Relaxed structures from a DFT study of Pt on Ge's site at the 90° Shockley partial in Ge (Fd-3m)

They can include metastable forms and reference structures, such as a clean host or a free molecule. Learned potentials proposed many of the starting structures, and made any amorphous part.

The defect in the dipole's cell (Ge575Pt, charge +1), relaxed in r2SCAN:
576
Lattice="19.6782 -19.7375 0.0104 21.9969 19.7375 -0.0297 0 0 16.0607" pbc="T T T"
Ge 20.501 -16.854 0.009
Ge 22.784 -16.017 0.011
Ge 15.728 -13.569 0.007
Ge 22.693 -13.555 0.008
Ge 18.047 -12.74 0.01
Ge 24.973 -12.688 0.006
Ge 11.004 -10.306 0.013
Ge 18.017 -10.272 0.008
Ge 24.947 -10.241 0.005
Ge 20.339 -9.452 0.007
Ge 20.371 -6.989 0.011
Ge 27.27 -6.977 0.002
Ge 15.729 -6.162 0.003
Ge 22.693 -6.164 0.009
Ge 29.57 -6.165 0
Ge 8.614 -6.146 0.007
Ge 15.833 -3.69 0.006
Ge 22.799 -3.706 0.016
Ge 29.622 -3.694 0.044
Ge 3.831 -2.879 0.016
Ge 18.206 -2.881 0.006
Ge 25.119 -2.869 0.011
Ge 18.524 -0.427 0.014
Ge 25.435 -0.424 0.013
Ge 1.126 0.414 0.021
Ge 20.859 0.413 -0.003
Ge 35.511 2.815 -0.01
Ge 7.671 2.919 -0.005
Ge 21.155 2.867 0.007
Ge 14.357 3.02 0.018
Ge 30.589 3.554 0.028
Ge 23.503 3.694 0.006
Ge 37.817 3.701 -0.014
Ge 16.661 3.762 0.006
Ge 30.64 6.065 0.01
Ge 16.723 6.199 0.007
Ge 23.614 6.157 0.003
Ge 32.988 6.922 -0.016
Ge 19.029 7.002 0
Ge 25.956 6.962 0.004
Ge 25.988 9.435 -0.003
Ge 19.05 9.452 -0.001
Ge 14.46 10.253 0.018
Ge 21.354 10.277 -0.008
Ge 28.319 10.255 0.006
Ge 14.432 12.686 0.045
Ge 21.318 12.737 -0.014
Ge 28.292 12.735 -0.008
Ge 23.624 13.559 -0.015
Ge 23.525 16.022 -0.02
Ge 31.94 -2.995 0.147
Ge 3.492 -0.414 0.076
Ge 7.948 0.449 0.071
Ge 13.924 0.642 0.277
Ge 32.447 -0.647 0.66
Ge 11.604 0.649 1.307
Ge 34.772 -0.622 1.703
Ge 11.041 3.002 1.843
Ge 12.197 -6.086 1.942
Ge 12.233 -3.579 1.876
Ge 8.715 7.072 1.937
Ge 17.038 -16.856 2.01
Ge 19.335 -16.018 2.017
Ge 19.229 -13.558 2.014
Ge 26.122 -13.522 1.998
Ge 14.499 -12.799 2.013
Ge 21.533 -12.733 2.013
Ge 14.498 -10.301 2.008
Ge 21.499 -10.273 2.012
Ge 28.375 -10.241 1.983
Ge 16.837 -9.466 2.018
Ge 30.687 -9.48 1.992
Ge 9.837 -9.442 2.022
Ge 23.803 -9.437 2.014
Ge 30.682 -7.054 1.999
Ge 16.872 -6.985 2.023
Ge 23.831 -6.985 2.015
Ge 9.844 -6.931 2.01
Ge 19.216 -6.172 2.02
Ge 26.14 -6.163 2.011
Ge 5.035 -3.69 2.03
Ge 19.324 -3.703 2.029
Ge 26.231 -3.71 2.012
Ge 35.225 -3.009 1.996
Ge 21.669 -2.877 2.021
Ge 7.357 -2.828 2.041
Ge 14.677 -2.817 1.99
Ge 21.929 -0.418 2.024
Ge 28.738 -0.425 1.968
Ge 17.491 0.419 2.044
Ge 24.277 0.412 1.996
Ge 39.352 0.415 1.959
Ge 4.262 2.888 2.011
Ge 17.719 2.877 2.019
Ge 24.644 2.858 2.014
Ge 34.161 3.524 1.99
Ge 27.043 3.626 1.999
Ge 20.041 3.7 2.015
Ge 6.508 3.771 1.979
Ge 13.271 3.898 1.999
Ge 34.154 6.046 1.986
Ge 27.128 6.112 2
Ge 20.148 6.159 2.01
Ge 13.299 6.305 2.01
Ge 29.488 6.912 2.033
Ge 15.611 7.031 2.014
Ge 22.468 6.989 2.008
Ge 29.507 9.419 2.011
Ge 15.613 9.459 2.021
Ge 22.503 9.452 2.004
Ge 17.907 10.276 2.006
Ge 24.825 10.272 2.001
Ge 17.867 12.722 1.998
Ge 24.799 12.742 1.996
Ge 20.155 13.552 1.993
Ge 27.118 13.577 1.999
Ge 20.051 16.005 1.98
Ge 22.332 16.843 1.983
Ge 22.006 19.306 1.984
Ge 32.978 -6.283 2.093
Ge 28.538 -2.891 2.059
Ge 15.176 -0.385 2.088
Ge 4.668 0.434 2.083
Ge 31.698 2.75 2.099
Ge 32.968 -3.862 2.153
Ge 7.082 -0.356 2.195
Ge 31.053 0.348 2.384
Ge 11.742 -0.356 3.611
Ge 35.769 0.354 3.796
Ge 11.131 -2.766 3.911
Ge 38.178 -0.438 3.918
Ge 9.885 3.856 3.862
Ge 9.87 6.28 3.922
Ge 20.507 -16.852 4.024
Ge 22.788 -16.012 4.028
Ge 15.724 -13.584 4.014
Ge 22.686 -13.559 4.022
Ge 18.044 -12.751 4.019
Ge 24.975 -12.728 4.017
Ge 11.005 -10.307 4.024
Ge 18.019 -10.283 4.02
Ge 24.936 -10.283 4.017
Ge 20.34 -9.461 4.019
Ge 27.229 -9.464 4
Ge 13.333 -9.432 4.006
Ge 20.374 -6.997 4.022
Ge 27.231 -7.037 4.012
Ge 13.35 -6.926 3.985
Ge 29.541 -6.306 4.008
Ge 22.694 -6.166 4.021
Ge 8.684 -6.058 4.028
Ge 15.711 -6.133 4.028
Ge 29.57 -3.903 4.025
Ge 36.338 -3.769 4.028
Ge 22.799 -3.708 4.023
Ge 15.787 -3.65 4.039
Ge 8.671 -3.535 4.022
Ge 3.802 -2.889 4.026
Ge 18.179 -2.866 4.038
Ge 25.12 -2.884 4.018
Ge 3.47 -0.424 4.029
Ge 25.333 -0.425 4.015
Ge 1.141 0.421 3.997
Ge 27.645 0.382 3.968
Ge 28.155 2.809 4.049
Ge 35.484 2.823 3.967
Ge 14.293 2.91 3.985
Ge 21.159 2.87 4.026
Ge 7.619 3.019 4.014
Ge 16.608 3.706 4.022
Ge 23.506 3.701 4.018
Ge 37.806 3.684 3.98
Ge 16.701 6.16 4.021
Ge 23.62 6.167 4.015
Ge 32.995 6.92 4.005
Ge 19.012 6.977 4.016
Ge 25.966 6.973 4.004
Ge 12.157 7.077 4.01
Ge 19.04 9.431 4.01
Ge 12.151 9.499 4.015
Ge 26.005 9.454 4.003
Ge 14.47 10.24 4.036
Ge 21.344 10.264 4.011
Ge 28.342 10.292 4.009
Ge 21.309 12.724 4.003
Ge 28.339 12.789 4.002
Ge 16.723 13.523 4.014
Ge 23.613 13.546 4.002
Ge 23.505 16.007 3.992
Ge 18.907 16.846 3.988
Ge 18.484 -0.411 4.103
Ge 14.037 0.446 4.07
Ge 20.845 0.416 4.06
Ge 30.602 3.569 4.137
Ge 30.642 6.074 4.074
Ge 14.453 12.661 4.066
Ge 31.801 -3.008 4.162
Ge 8.047 0.629 4.298
Ge 31.23 -0.655 4.68
Ge 10.357 0.64 5.342
Ge 28.921 -0.648 5.748
Ge 34.905 -0.45 5.915
Ge 39.353 0.409 5.926
Ge 10.919 2.983 5.872
Ge 17.014 -16.864 6.023
Ge 19.318 -16.03 6.03
Ge 19.22 -13.567 6.031
Ge 26.119 -13.51 6.039
Ge 14.551 -12.743 6.022
Ge 21.525 -12.743 6.031
Ge 14.525 -10.264 6.011
Ge 21.49 -10.284 6.031
Ge 28.383 -10.257 6.002
Ge 23.793 -9.457 6.024
Ge 30.684 -9.46 6.034
Ge 9.838 -9.445 6.033
Ge 16.858 -9.448 6.025
Ge 16.89 -6.977 6.024
Ge 23.816 -7.008 6.029
Ge 30.682 -7.04 6.039
Ge 9.844 -6.939 6.032
Ge 19.231 -6.167 6.028
Ge 26.121 -6.203 6.021
Ge 12.192 -6.092 6.01
Ge 26.183 -3.766 6.027
Ge 5.016 -3.712 6.024
Ge 19.343 -3.704 6.032
Ge 12.221 -3.589 5.987
Ge 28.486 -3.023 6.005
Ge 21.689 -2.875 6.033
Ge 35.175 -2.921 6.01
Ge 7.318 -2.823 6.018
Ge 24.309 0.422 6.041
Ge 4.266 2.899 6.026
Ge 17.706 2.872 6.037
Ge 24.633 2.874 6.033
Ge 13.229 3.747 5.999
Ge 20.037 3.693 6.032
Ge 27.003 3.689 6.032
Ge 34.313 3.663 6.013
Ge 6.518 3.792 6.042
Ge 34.229 6.14 6.007
Ge 13.264 6.196 6.007
Ge 20.146 6.157 6.027
Ge 27.111 6.155 6.026
Ge 8.73 7.048 5.958
Ge 15.576 6.983 6.027
Ge 22.47 6.98 6.025
Ge 29.465 6.964 6.046
Ge 15.597 9.422 6.039
Ge 22.502 9.444 6.019
Ge 29.499 9.451 6.025
Ge 17.898 10.244 6.016
Ge 24.826 10.254 6.017
Ge 17.873 12.688 6.007
Ge 24.794 12.725 6.009
Ge 20.153 13.552 6.008
Ge 27.11 13.558 6.008
Ge 20.063 16.012 5.999
Ge 22.345 16.848 6.001
Ge 22.038 19.316 5.973
Ge 32.983 -6.271 6.074
Ge 32.959 -3.849 6.117
Ge 14.633 -2.815 6.073
Ge 6.799 -0.385 6.126
Ge 21.979 -0.42 6.05
Ge 4.494 0.43 6.063
Ge 17.321 0.426 6.115
Ge 31.99 2.798 6.119
Ge 14.894 -0.347 6.213
Ge 32.627 0.384 6.371
Ge 10.225 -0.389 7.622
Ge 27.946 0.343 7.837
Ge 10.851 -2.803 7.917
Ge 36.044 0.381 7.897
Ge 9.887 3.843 7.913
Ge 20.499 -16.855 8.041
Ge 22.783 -16.019 8.042
Ge 15.734 -13.564 8.037
Ge 22.691 -13.559 8.039
Ge 18.052 -12.737 8.04
Ge 24.971 -12.693 8.038
Ge 11.009 -10.296 8.042
Ge 18.021 -10.267 8.039
Ge 24.946 -10.249 8.035
Ge 13.346 -9.454 8.022
Ge 20.343 -9.449 8.038
Ge 27.247 -9.43 8.01
Ge 13.379 -6.965 8.001
Ge 20.376 -6.984 8.042
Ge 27.27 -6.99 8.027
Ge 15.733 -6.158 8.035
Ge 22.701 -6.16 8.038
Ge 29.578 -6.192 8.041
Ge 8.613 -6.146 8.037
Ge 29.618 -3.75 8.045
Ge 36.33 -3.798 7.991
Ge 8.528 -3.668 8.027
Ge 15.838 -3.687 8.039
Ge 22.812 -3.697 8.045
Ge 3.831 -2.879 8.048
Ge 18.212 -2.879 8.042
Ge 25.145 -2.875 8.036
Ge 25.529 -0.43 7.973
Ge 38.345 -0.436 7.968
Ge 28.214 2.806 7.988
Ge 35.525 2.819 8.02
Ge 7.67 2.919 8.026
Ge 21.16 2.867 8.045
Ge 14.354 3.022 8.049
Ge 23.508 3.693 8.046
Ge 37.826 3.706 8.016
Ge 16.659 3.763 8.039
Ge 30.652 6.092 8.032
Ge 16.722 6.2 8.039
Ge 23.615 6.157 8.039
Ge 9.862 6.266 7.968
Ge 33 6.937 8.012
Ge 12.16 7.043 8.012
Ge 19.027 7.004 8.032
Ge 25.959 6.956 8.045
Ge 25.989 9.432 8.036
Ge 12.156 9.466 8.019
Ge 19.05 9.454 8.03
Ge 14.463 10.245 8.044
Ge 21.354 10.279 8.025
Ge 28.319 10.257 8.037
Ge 21.318 12.738 8.018
Ge 28.291 12.736 8.023
Ge 16.725 13.503 8.004
Ge 23.624 13.559 8.017
Ge 23.525 16.022 8.013
Ge 18.902 16.832 8.001
Ge 3.49 -0.415 8.109
Ge 18.538 -0.426 8.059
Ge 1.123 0.413 8.056
Ge 7.946 0.449 8.101
Ge 20.881 0.413 8.052
Ge 30.624 3.592 8.052
Ge 14.439 12.674 8.069
Ge 31.929 -2.995 8.154
Ge 13.92 0.644 8.31
Ge 32.507 -0.65 8.63
Ge 11.6 0.65 9.339
Ge 34.795 -0.639 9.716
Ge 12.233 -3.578 9.906
Ge 11.039 3.003 9.874
Ge 17.039 -16.855 10.046
Ge 19.23 -13.556 10.046
Ge 26.121 -13.523 10.03
Ge 14.506 -12.792 10.043
Ge 21.534 -12.73 10.044
Ge 14.504 -10.295 10.038
Ge 21.502 -10.27 10.043
Ge 28.374 -10.241 10.016
Ge 16.842 -9.461 10.049
Ge 30.685 -9.48 10.036
Ge 23.806 -9.433 10.044
Ge 30.678 -7.057 10.043
Ge 23.839 -6.979 10.045
Ge 9.845 -6.929 10.04
Ge 26.149 -6.157 10.035
Ge 12.198 -6.084 9.973
Ge 26.255 -3.701 10.046
Ge 35.232 -3.025 10.016
Ge 14.677 -2.816 10.021
Ge 28.844 -0.434 9.953
Ge 24.413 0.397 10.023
Ge 39.357 0.416 10.009
Ge 4.261 2.888 10.043
Ge 24.674 2.853 10.044
Ge 34.178 3.538 10.016
Ge 27.074 3.602 10.045
Ge 20.041 3.702 10.049
Ge 6.507 3.771 10.011
Ge 13.268 3.9 10.03
Ge 27.143 6.102 10.045
Ge 34.164 6.058 10.015
Ge 20.148 6.161 10.041
Ge 13.297 6.306 10.043
Ge 15.609 7.033 10.046
Ge 22.469 6.989 10.042
Ge 8.714 7.072 9.971
Ge 29.509 9.423 10.041
Ge 22.503 9.453 10.036
Ge 17.906 10.278 10.036
Ge 24.825 10.272 10.035
Ge 17.867 12.723 10.029
Ge 24.799 12.742 10.03
Ge 20.155 13.553 10.026
Ge 27.118 13.577 10.031
Ge 20.051 16.006 10.013
Ge 22.332 16.844 10.017
Ge 22.009 19.308 10.027
Ge 19.336 -16.016 10.05
Ge 9.84 -9.439 10.052
Ge 16.879 -6.98 10.055
Ge 32.98 -6.3 10.11
Ge 19.225 -6.167 10.052
Ge 32.976 -3.885 10.146
Ge 5.034 -3.691 10.062
Ge 19.339 -3.698 10.061
Ge 21.693 -2.872 10.055
Ge 28.572 -2.896 10.058
Ge 7.356 -2.828 10.072
Ge 15.175 -0.383 10.119
Ge 22.015 -0.42 10.056
Ge 4.666 0.434 10.116
Ge 17.49 0.422 10.078
Ge 31.724 2.777 10.115
Ge 17.719 2.88 10.051
Ge 29.497 6.917 10.063
Ge 15.612 9.461 10.053
Ge 7.081 -0.356 10.226
Ge 31.153 0.367 10.336
Ge 11.739 -0.357 11.64
Ge 35.727 0.343 11.838
Ge 11.13 -2.767 11.941
Ge 9.885 3.856 11.894
Ge 15.722 -13.586 12.046
Ge 24.976 -12.723 12.048
Ge 24.938 -10.276 12.048
Ge 27.23 -9.454 12.031
Ge 13.336 -9.428 12.037
Ge 27.233 -7.022 12.045
Ge 13.352 -6.924 12.016
Ge 29.532 -6.272 12.049
Ge 38.153 -0.44 11.957
Ge 27.847 0.307 12.049
Ge 1.143 0.422 12.036
Ge 35.475 2.818 12.003
Ge 14.292 2.909 12.014
Ge 7.619 3.018 12.045
Ge 23.519 3.691 12.045
Ge 37.8 3.68 12.013
Ge 23.626 6.16 12.043
Ge 9.87 6.28 11.954
Ge 33.004 6.927 12.035
Ge 19.01 6.98 12.046
Ge 25.973 6.964 12.039
Ge 12.157 7.076 12.046
Ge 19.039 9.434 12.041
Ge 26.008 9.449 12.036
Ge 21.343 10.266 12.042
Ge 28.344 10.289 12.041
Ge 21.308 12.726 12.035
Ge 28.34 12.787 12.033
Ge 16.72 13.519 12.046
Ge 23.612 13.549 12.033
Ge 23.504 16.009 12.025
Ge 18.9 16.846 12.019
Ge 20.509 -16.85 12.057
Ge 22.789 -16.009 12.06
Ge 22.688 -13.556 12.053
Ge 18.044 -12.751 12.051
Ge 11.009 -10.302 12.055
Ge 18.021 -10.282 12.051
Ge 20.344 -9.457 12.051
Ge 20.383 -6.993 12.054
Ge 22.704 -6.16 12.053
Ge 8.684 -6.059 12.059
Ge 15.714 -6.13 12.058
Ge 29.586 -3.851 12.059
Ge 36.333 -3.775 12.057
Ge 22.82 -3.703 12.059
Ge 15.79 -3.648 12.068
Ge 8.67 -3.536 12.053
Ge 31.848 -3.021 12.147
Ge 3.801 -2.889 12.059
Ge 18.185 -2.864 12.065
Ge 25.15 -2.879 12.06
Ge 3.471 -0.424 12.064
Ge 18.503 -0.411 12.123
Ge 25.466 -0.436 12.084
Ge 14.032 0.446 12.098
Ge 20.877 0.413 12.074
Ge 28.225 2.796 12.115
Ge 21.169 2.869 12.052
Ge 16.605 3.709 12.052
Ge 30.655 6.085 12.102
Ge 16.7 6.164 12.052
Ge 12.151 9.497 12.051
Ge 14.467 10.244 12.068
Ge 14.448 12.665 12.096
Ge 30.638 3.585 12.166
Ge 8.047 0.629 12.329
Ge 31.151 -0.709 12.565
Ge 10.357 0.64 13.373
Pt 29.111 -0.496 13.931
Ge 34.813 -0.473 13.945
Ge 10.92 2.982 13.902
Ge 14.522 -10.269 14.042
Ge 28.382 -10.252 14.032
Ge 12.192 -6.093 14.039
Ge 12.221 -3.589 14.016
Ge 28.566 -2.86 14.05
Ge 35.168 -2.929 14.041
Ge 7.319 -2.824 14.048
Ge 39.338 0.407 13.958
Ge 34.294 3.648 14.048
Ge 13.23 3.744 14.03
Ge 34.22 6.129 14.04
Ge 13.265 6.191 14.037
Ge 8.729 7.051 13.988
Ge 22.503 9.442 14.047
Ge 17.897 10.245 14.048
Ge 24.826 10.257 14.044
Ge 17.87 12.689 14.04
Ge 24.794 12.727 14.037
Ge 20.15 13.552 14.039
Ge 27.111 13.557 14.039
Ge 20.056 16.013 14.03
Ge 22.339 16.848 14.032
Ge 22.029 19.317 14.005
Ge 17.011 -16.864 14.054
Ge 19.317 -16.028 14.062
Ge 19.222 -13.563 14.062
Ge 26.12 -13.507 14.069
Ge 14.544 -12.751 14.054
Ge 21.529 -12.735 14.062
Ge 21.499 -10.271 14.062
Ge 16.855 -9.451 14.055
Ge 30.68 -9.453 14.065
Ge 9.838 -9.448 14.064
Ge 23.806 -9.435 14.055
Ge 16.889 -6.979 14.054
Ge 23.838 -6.976 14.063
Ge 30.674 -7.027 14.066
Ge 9.844 -6.942 14.063
Ge 32.977 -6.266 14.107
Ge 19.231 -6.168 14.057
Ge 26.153 -6.151 14.057
Ge 32.948 -3.845 14.146
Ge 5.017 -3.712 14.055
Ge 19.344 -3.705 14.06
Ge 26.255 -3.687 14.078
Ge 21.692 -2.874 14.061
Ge 14.633 -2.816 14.1
Ge 21.993 -0.421 14.068
Ge 4.499 0.431 14.094
Ge 17.321 0.426 14.131
Ge 24.332 0.409 14.068
Ge 4.268 2.901 14.056
Ge 17.706 2.871 14.062
Ge 24.642 2.863 14.06
Ge 20.038 3.693 14.055
Ge 27.018 3.662 14.074
Ge 6.519 3.794 14.073
Ge 27.12 6.139 14.057
Ge 20.146 6.157 14.053
Ge 15.574 6.987 14.059
Ge 22.471 6.978 14.05
Ge 29.471 6.954 14.08
Ge 15.595 9.428 14.072
Ge 29.499 9.444 14.057
Ge 6.802 -0.385 14.158
Ge 14.894 -0.347 14.236
Ge 31.966 2.775 14.158
Ge 32.471 0.326 14.403
Ge 10.227 -0.39 15.652
Ge 10.852 -2.803 15.947
Ge 27.827 0.232 15.867
Ge 35.99 0.374 15.91
Ge 9.888 3.843 15.943
Ge 27.25 -9.423 16.039
Ge 13.375 -6.97 16.03
Ge 36.318 -3.795 16.029
Ge 38.308 -0.441 15.989
Ge 28.178 2.733 16.034
Ge 9.863 6.266 15.997
Ge 12.162 7.04 16.039
Ge 12.157 9.464 16.043
Ge 16.72 13.505 16.037
Ge 18.892 16.831 16.033
Ge 13.34 -9.461 16.052
Ge 8.529 -3.669 16.057
